Compound & Space group & System & Functional & Remark & Result \\
\hline
MgO & Fm-3m & interstitial Fe, in the growth that favours it most & r2SCAN with HSE06 band edges & further charges may be stable & formation energy with Fermi level at valence band top (charge +3) 0.37 eV; formation energy with Fermi level at valence band top (charge +2) 1.74 eV; formation energy with Fermi level at valence band top (charge +1) 5.21 eV; formation energy with Fermi level at valence band top (charge 0) 10.52 eV \\
DyCsS₄ & P4/nbm & substitutional Cl impurity at the S site & DD-RSH-CAM & further charges may be stable; 4f levels left out & transition level above valence band (+1/-1) 0.90 eV; transition level below conduction band (+1/-1) 1.63 eV \\